Calculated properties

According to DFT-PBE, KNaH2Te2 (Pm) has a volume of 29 Å³/atom.
According to DFT-PBEsol, TaPO (P21/c) has a volume of 14 Å³/atom.